Calculated properties

H-decorated P_C near the interface of SiO$_2$ on 4H-SiC(11$\bar{2}$0), 2.1 Å deep in the 4H-SiC, measured from interface 1
functional: HSE06
remark: one site in one model; not checked against measurements
passivation reaction energy referenced to H$_2$ molecules, with the Fermi level at midgap of 4H-SiC (negative = exothermic): -0.26 eV

polar orthorhombic (Pca21) Hf0.5Zr0.5O2 with Be on 3.12% of the cation sites and compensating vacancies on 1.56% of the O sites, (111) film at 0% biaxial strain, one quasi-random Zr16Hf15BeO63 cell, uniform polarization reversal with oxygen crossing the cation planes, through Pbcm
functional: PBEsol
remark: the same calculation in r2SCAN+rVV10 missed its lab check; real films switch at far lower fields
forward-switching intrinsic E$_c$, from the steepest gradient of the energy–polarization path: 15.4 MV/cm
E$_c$ (intrinsic, max. path slope, backward): 15.2 MV/cm

beta-Si3N4 [P63/m], C on Si's site next to Ge on Si's site, net spin 1 μB at charge -1 and 0 μB at charge -2
functional: DD-r²SCAN
generalized coordinate change ΔQ, charge states -1/-2: 2.32 amu^½ Å
largest atom displacement on changing charge state, -1/-2: 0.40 Å

hydroxylated α-Al$_2$O$_3$(0001) surface with 15.3 bridging OH groups per nm², band of the symmetric Si-O stretch of O bonded to C and Si (mixed with the skeletal bend at Si bonded to C and three O; the higher in wavenumber of 2 such; one mode per cell) at the reacting site after the step O-H* + SiPh(OMe)3 → O-SiPh(OMe)2* + MeOH, A$_{cell}$ = 1.4 nm²
functional: r²SCAN+rVV10
remark: such values missed their lab check in r2SCAN+rVV10; the product may have lower forms
ν̃_harm: 742 cm^-1
vibrational wavenumber in the harmonic approximation with hydrogen exchanged for deuterium: 710 cm^-1

TiC [Fm$\bar{3}$m, #225], vacancy-mediated migration of Os, Ti-site substitutional–vacancy pair, vacancy also on the Ti site
functional: r2SCAN
net atomic charge of Os from Bader analysis, lowest-energy state: 0.61 e
μ(Os) in the lowest-energy state: 0 μ_B
relaxation volume in the lowest-energy state: -2.7 Å³
nearest osmium-carbon separation in the lowest-energy state: 2.03 Å

w-AlN, complex of Li at the Al position and Ca at the Al position, charge -2, spin 1/2, about Cs symmetry, nucleus: Al with 4 N at 1.83 to 1.90 Å, 1.83 Å from the atom with the most spin, mean of 2 alike
functional: DD-PBE0 on HSE06 geometries
remark: the isotropic part lacks core polarization
isotropic ²⁷Al HFCC: -30.3 MHz
²⁷Al anisotropic hyperfine constant b (A∥ = a + 2b): 0.85 MHz

amorphous In-Ga-Zn oxide (In:Ga:Zn = 1:1:2), Zn atom (bonded to 5 O; 3.73 Å from the defect) at an O vacancy holding one H (charge -1; as H on metal; the missing O was bonded to 2 In and 2 Zn; nearest metals Zn at 1.7 Å, Zn at 2.0 Å, In at 2.1 Å, In at 2.1 Å and In at 3.1 Å)
functional: LAK on r²SCAN geometries
remark: such values missed their lab check; a learned potential made the glass; it may ionize in a larger cell; metals trap two of the electrons, and in HSE06 such forms are almost never as stable as charge +1
⁶⁷Zn C_Q: 17.5 MHz

α-cristobalite SiO$_2$(101) with 4.9 × 10¹⁴ NH$_2$ cm⁻², etch step (*O)3Si(OH) + H2O(g) + H2O(g) → (*O)2Si(OH)2 + *OH + H2O(g) (H2O breaking the Si-O back bond, with a second H2O as the proton's relay), 1.63 nm² slab model
functional: rev-vdW-DF2//r²SCAN+rVV10
remark: r2SCAN+rVV10 missed its lab check on barriers; a better way to the gas may need less; a lower path may exist; the surface is metastable, as it has a lower form
max(E$_{later}$ − E$_{earlier}$) over all pairs of states on the reaction pathway, desorption included: 1.68 eV

wurtzite GaN [P6$_3$mc, #186], complex of Sc at the Ga position and Mn at the Ga position, charge +2, spin 1, about Cs symmetry, nucleus: Ga with 4 N at 1.92 to 2.04 Å, 3.21 Å from the atom with the most spin, mean of 2 alike
functional: DD-PBE0 on HSE06 geometries
remark: the isotropic part lacks core polarization
⁶⁹Ga isotropic hyperfine coupling: 23.8 MHz
Ga-69 dipolar hyperfine constant A$_{dip}$ (A∥ = A$_{iso}$ + 2A_dip): 1.93 MHz

amorphous phase of In-Ga-Zn-O with 3:2:1 cation stoichiometry, O atom (neighbours Ga at 1.81 Å (which has 4 O), Zn at 1.94 Å (3 O), In at 2.09 Å (5 O); 2.86 Å from the defect) at an O vacancy (charge 0; the missing O was bonded to 1 Ga and 3 Zn; nearest metals Zn at 1.6 Å, Ga at 1.7 Å, Zn at 2.3 Å, Zn at 2.5 Å and In at 3.2 Å)
functional: r2SCAN
remark: such values missed their lab check; a learned potential made the glass
¹⁷O quadrupolar coupling constant C_Q: 4.80 MHz
quadrupolar asymmetry parameter η$_Q$: 0.33

reaction TiCpCl3* + H* → TiCpCl2* + HCl* on Al-terminated γ-TiAl(110) precovered with 6.6 H per nm², lateral cell area: 1.37 nm²
functional: RPBE//rev-vdW-DF2
remark: the layer rearranges into a lower form than its reference; the layer has a lower arrangement that the search missed; the path's real top is probably higher; only an estimate, as no saddle converged
ΔE‡ from the separately adsorbed reactants: 1.56 eV

TiF$_3$-OSi(OH)$_3$(aq), prior to attack on the bond marked by the dash
functional: B3LYP-D4/C-PCM
internuclear distance of the scissile Ti–O bond to the leaving group: 1.760 Å

bare Cu(100), ordered monolayer of the sulfonic acid C4H10O3S (R-SO3H → RSO3* + ½ H2, R = butyl), 4.51 molecules per nm², 2 per cell
functional: optB88-vdW on rev-vdW-DF2 geometries
remark: not checked against measurements; noisy by about 0.05 eV
work function of the unfunctionalized surface: 4.83 eV

reaction HfCpCl3* + H* → HfCl3* + CpH* on Hf/N-terminated HfN(100)
functional: harmonic transition-state theory on r²SCAN+rVV10//rev-vdW-DF2
remark: the same calculation in rev-vdW-DF2 missed its lab check on barriers; the saddle is only one stage's, and another may be higher; DFT didn't follow the whole path
log10 of the forward rate coefficient in s⁻¹ per surface site at 200 °C, for unit coverages of the reactants: -4.5
log10 of the forward rate coefficient in s⁻¹ per surface site at 300 °C, for unit coverages of the reactants: -1.5
log10 of the forward rate coefficient in s⁻¹ per surface site at 400 °C, for unit coverages of the reactants: 0.7
log10(k$_{rev}$/s⁻¹) at 300 °C, per site at unit coverages: 7.5

wurtzite ZnO, complex of Sn at the Zn position and Cu at the Zn position, charge +2, spin 1/2, about C1 symmetry, nucleus: Cu with 4 O at 1.89 to 2.30 Å, part of the defect and with the most spin
functional: r²SCAN on HSE06 geometries
net unpaired spin inside the atomic Voronoi polyhedron: 0.659 electrons

rock-salt MgO, complex of Sc at the Mg position and B at the Mg position, charge-state-specific ground-state geometry
functional: HSE06
remark: the supercell may bias an open shell's anisotropy; not checked against measurements
lowest eigenvalue of the elastic dipole tensor in charge state +1, with the Fermi level at the VBM (positive for lattice expansion): 3.0 eV
second-largest principal value of the elastic dipole tensor P$_{ij}$ at q = +1 with the Fermi level at the valence band edge (positive sign for expansion): 3.4 eV
largest elastic dipole eigenvalue at charge +1, Fermi energy at the valence-band maximum (positive if the lattice expands): 11.6 eV

SiH2CH3 adsorbed on Co/Si-terminated CoSi(100) precovered with 3.4 CH2CHCH2 per nm², 1.17 nm² cell
functional: r²SCAN+rVV10//rev-vdW-DF2
remark: the same calculation in rev-vdW-DF2 missed its lab check on clean surfaces; the layer rearranges into a higher form than its reference, and a lower one may exist; the slab's lower magnetic state isn't used
ΔE$_{form}$ with CH$_4$, SiH$_4$ and H$_2$ gases as the energy reference: -0.47 eV
adsorption energy difference from the bare surface (positive if weaker): 0.78 eV

amorphous indium gallium oxide with an atomic In:Ga ratio of 2:1, In atom (bonded to 6 O; 3.51 Å from the defect) at an O vacancy holding one H (charge -1; as H on metal; the missing O was bonded to 2 In and 1 Ga; nearest metals Ga at 1.9 Å, In at 2.1 Å, In at 2.3 Å, In at 3.2 Å and Ga at 3.3 Å)
functional: LAK on r²SCAN geometries
remark: such values missed their lab check, which had only other elements; a learned potential made the glass; metals trap two of the electrons, and in HSE06 such forms are almost never as stable as charge +1
¹¹⁵In nuclear quadrupole coupling constant (C_Q): 259 MHz

amorphous indium gallium oxide with an atomic In:Ga ratio of 1:5, Ga atom (bonded to 4 O at 1.81 to 1.88 Å) (the higher in coupling of 2 such), quenched sample no. 6, free of defects
functional: LAK on r²SCAN geometries
remark: such values missed their lab check; a learned potential made the glass
⁷¹Ga QCC (C_Q): 22.3 MHz

Si vacancy with added 3 H near the interface of pseudomorphic Si0.75Ge0.25 on Si(001), depth in Si = 3.4 Å, relative to interface 1
functional: r2SCAN
remark: one site in one model; a nearby site is lower; a lower state of another sort isn't counted; not checked against measurements
total detachment energy of 3 H to free atoms at unchanged charge state 0: 9.18 eV
binding energy vs. 3 free H atoms (bound if > 0), Fermi energy at the valence-band maximum of Si$_{0.75}$Ge$_{0.25}$: 9.18 eV

diffusion of the pair of substitutional S and a vacancy on Ru sites along the Σ5 (210)[001] symmetric tilt grain boundary in CsCl-type RuAl
functional: r2SCAN
remark: not checked against measurements; the defect's lowest form includes an antisite, and might come apart
E$_{seg}$ relative to the same defect in bulk RuAl (negative = bound): -1.93 eV

the reaction Al(CH3)2Cl* → Al(CH3)Cl* + CH3* on Al/Ni-terminated NiAl(110) precovered with 7.5 CH3 per nm², 0.94 nm² cell
functional: rev-vdW-DF2
remark: this method missed its lab check on clean surfaces' barriers; the layer has a lower arrangement that the search missed; the barrier may be far too high, as the path may not begin at the reactant's lowest pose; the saddle has no imaginary mode on a rigid slab; the layer rearranges into a higher form than its reference, and a lower one may exist; it binds differently on the clean surface
difference in gas-referenced transition-state energy between the covered and clean surfaces (covered − clean): 1.41 eV

amorphous gallium zinc oxide with an atomic Ga:Zn ratio of 1:1, O atom (bonded to 2 Ga and 1 Zn; 2.89 Å from the defect) at interstitial H (charge +1; as a hydroxyl; nearest metals Ga at 2.4 Å, Ga at 2.5 Å, Ga at 2.6 Å, Zn at 2.9 Å and Zn at 3.1 Å)
functional: r2SCAN
remark: such values missed their lab check; a learned potential made the glass; includes a lasting rearrangement of the glass
¹⁷O quadrupolar coupling constant C_Q: 5.66 MHz
quadrupolar asymmetry parameter η$_Q$: 0.13

TaI$_5$ + BCl$_3$ → TaClI$_4$ + BCl$_2$I (gas-phase ligand exchange)
functional: transition-state theory with Eckart tunneling on ωB97M-V//ωB97X-D3(BJ)
remark: not checked against measurements
high-pressure-limit log₁₀(reaction efficiency per collision) at 100 °C: -7.5
high-pressure-limit log₁₀(reaction efficiency per collision) at 200 °C: -7.1
high-pressure-limit log₁₀(reaction efficiency per collision) at 300 °C: -6.8
high-pressure-limit log₁₀(reaction efficiency per collision) at 400 °C: -6.6